zinc blende GaN with Mg on 33.3% of the cation sites and Ta on 16.7% of the cation sites, stress-free, one quasi-random Ga24Mg16Ta8N48 cell / HSE06 on r2SCAN+rVV10 geometries (remark: not checked against measurements) / VBM relative to wurtzite, aligned at the anions 0.23 eV / lowest unoccupied level relative to that of the wurtzite phase, aligned at the anions -0.63 eV
the reaction Al(N(CH3)2)2F* → Al(N(CH3)2)F* + N(CH3)2* on Al-terminated γ-TiAl(110) / harmonic transition-state theory on RPBE//rev-vdW-DF2 / log₁₀ of the forward rate constant kf (s⁻¹) at 200 °C 3.4 / log₁₀ of the forward rate constant kf (s⁻¹) at 300 °C 5.2 / log₁₀ of the forward rate constant kf (s⁻¹) at 400 °C 6.4 / log₁₀(k_−1/s⁻¹), reverse step, per site with θ = 1 for each reacting adsorbate, T = 300 °C 6.1 / log10 of the reaction probability per gas-surface collision at 300 °C -1.5
reaction Sc(acac)3(g) + 3 [Al(CH3)2Cl]2(g) → Al3Sc(s) + 3 Al(acac)Cl2(g) + 4 CH3CCH(g) + 10 H2(g), acac: acetylacetonate / ωB97M-V with measured sublimation enthalpies and rev-vdW-DF2's formation energy of the solid (remark: this method missed its lab check) / ΔH_298K for the reaction 13.24 eV
pair of neutral Ne and Pb atoms in vacuum, lowest electronic state found, relative to the separate atoms / scalar-relativistic LDA (remark: not checked against measurements; lacks spin-orbit coupling, which matters here) / interaction energy at a separation of 0.9 Å 165.2 eV / interaction energy at a separation of 1 Å 106.4 eV / interaction energy at a separation of 1.1 Å 67.71 eV / interaction energy at a separation of 1.2 Å 43.05 eV / interaction energy at a separation of 1.3 Å 27.45 eV / interaction energy at a separation of 1.4 Å 17.57 eV
adsorbate-free Al(111), N atom (bonded to 2 C, and to Al of the surface) of intact adsorbed pyridine, coverage 0.91 per nm² / PBEsol ΔSCF on r2SCAN+rVV10 geometries (remark: not checked against measurements) / core-level N 1s binding-energy shift (relative to N bonded to 2 C in gaseous pyridine, after adding the adsorbate-free surface's work function) -1.13 eV
magnesium aluminium oxide spinel, Mo_Mg / G₀W₀@r2SCAN + r2SCAN relaxation energies (remark: less sure for a partly filled d or f shell; an unsure finite-size correction; the host's gap may be too narrow; not converged with the cell's size; not checked against measurements) / (4+/3+) CTL above the VBM 1.73 eV
pair of neutral Zr and Pb atoms in vacuum, lowest electronic state found, relative to the separate atoms / scalar-relativistic MP2 (remark: not checked against measurements; lacks spin-orbit coupling, which matters here) / interaction energy at a separation of 2 Å 3.623 eV / interaction energy at a separation of 2.2 Å -0.201 eV / interaction energy at a separation of 2.4 Å -1.035 eV
interstitial Co in amorphous HfSiO4, charge +2, Fermi level at mid-gap, mean over cells' lowest sites / HSE06 on r2SCAN geometries (remark: not checked against measurements; a learned potential made the glass) / solution energy (atomic Co reference) -3.72 eV